single Ru adatom on Cu(110) with both in-plane lattice constants reduced by 3%; transition-state theory on RPBE with r2SCAN+rVV10's prefactor (remark: not checked against measurements; the adatom is metastable, as it's lower once it enters or rearranges the surface; the prefactor is assumed, and may be tenfold off; only a scale, as the barrier is under 3 kT); site-exchange rate per path with a top-layer atom, 400 °C: 1.5e+11 s⁻¹